Rb3FeF6 (Fm-3m): calculated and measured properties

### Lattice constant a
| source | value | notes |
|---|---|---|
| PBE+U | 9.243 Å | calculated |
| experiment | 8.88 Å | cubic |